Formula	Space group	Theory	Remark	Result
Ag2PbPdBr8	P2/m	r2SCAN+rVV10	-	D(E_F) with spin-orbit interaction 0.32 per eV per atom
Ca2PdSnO6	P21/c	r2SCAN + SOC	-	spin splitting ΔE_VB 0.00 meV; α (VB spin splitting) 0.00 eV Å; SOC-induced conduction-band spin splitting 0.00 meV; linear spin-splitting coefficient of the conduction band 0.00 eV Å
TiZr5	P-62m, No. 189	r²SCAN	-	CIELAB lightness 83; CIE a* -1; b* value 0.00; metric chroma C*_ab 1
In2YGeTe4	P2/m, No. 10	r2SCAN+rVV10	-	imaginary part of the dielectric constant due to interband transitions at 0.5 eV 19; imaginary part of the dielectric constant due to interband transitions at 0.75 eV 15; imaginary part of the dielectric constant due to interband transitions at 1 eV 8.5; imaginary part of the dielectric constant due to interband transitions at 1.25 eV 6.5; imaginary part of the dielectric constant due to interband transitions at 1.5 eV 16; imaginary part of the dielectric constant due to interband transitions at 2 eV 25
Al2CrV5	I4/mmm, No. 139	r²SCAN	metallic, and in good metals electrons carry most of the heat	bulk-to-shear modulus ratio 1.59; longitudinal acoustic velocity 7.20 km s⁻¹; transverse acoustic velocity 4.21 km s⁻¹; mean acoustic wave velocity 4.67 km s⁻¹; T_D 582 K; minimum lattice contribution to the thermal conductivity 1.5 W/(m·K)
CuCs2Sb	Cmcm, No. 63	r2SCAN+rVV10 shifted to the HSE06 gap	-	zero-frequency electronic refractive index 2.55; ε_∞ 6.51; refractive index at 589 nm 3.55; long-wavelength birefringence 0.317; birefringence (λ = 589 nm) 1.169; E_onset (direct absorption, α = 1/μm) 2.01 eV
MnBaSe2	P2_1/c, No. 14	r²SCAN	-	critical temperature for antiferromagnetic order 119 K; mean-field transition temperature T_MF 306 K; paramagnetic Curie temperature θ_p -354 K; spin-wave bandwidth 33 meV; spin-wave velocity along the fastest direction 16 km s⁻¹
Ca2CuAl3	P63/mmc	r²SCAN	-	electric field gradient V_zz at Ca 0.63 ×10²¹ V/m²; quadrupole asymmetry parameter for calcium 0.00; unsigned quadrupole coupling constant (QCC) of Ca 0.623 MHz; max. NQR freq. (Ca) 0.134 MHz; electric field gradient V_zz at Cu 1.08 ×10²¹ V/m²; quadrupole asymmetry parameter for copper 0.00
TiFeBi2O6	P2_1/c, No. 14	r2SCAN+U	-	magnitude of the spin contribution to the iron magnetic moment in the presence of SOC 3.44 μ_B
Ga8Pd	I4/mmm, No. 139	r²SCAN	-	4d-projected electron count per Pd site in the occupied bands 9.3; centroid of the occupied Pd 4d PDOS (E_F = 0) -3.50 eV; 4s-projected electron count per Ga site in the occupied bands 1.2; centroid of the occupied Ga 4s PDOS (E_F = 0) -5.46 eV; 4p-projected electron count per Ga site in the occupied bands 1.8; centroid of the occupied Ga 4p PDOS (E_F = 0) -4.34 eV
V3Ba5O12Cl	P6_3/m, No. 176	r²SCAN	-	bulk-to-shear modulus ratio 2.08; longitudinal acoustic velocity 4.62 km s⁻¹; transverse acoustic velocity 2.50 km s⁻¹; mean acoustic wave velocity 2.79 km s⁻¹; T_D 318 K; minimum lattice contribution to the thermal conductivity 0.78 W/(m·K)
Ga3ZnBa	I-4m2, No. 119	r²SCAN	-	ρλ product along the least favorable axis 21.6 ×10⁻¹⁶ Ω m²
GaLa3Si	P2_1/m, No. 11	r²SCAN	-	free-carrier plasma energy without interband screening 1.68 eV; minimum Drude plasma frequency over polarization directions 1.29 eV; lowest plasmon energy 12.32 eV; Q_LSP (−ε′/ε″) at 633 nm 0.12; solar absorptance at zero transmittance 41 %; daylight transmission at 10 nm thickness 25 %
NiCo2MnTe6	R3	r²SCAN	-	magnetic moment 0.54 μB per atom
Rh2LaSrO6	Pmn2_1, No. 31	r²SCAN	-	mass density 7.12 g/cm3
C13H18N8	P-1	r2SCAN+rVV10	-	conduction-band effective mass 2.90 m₀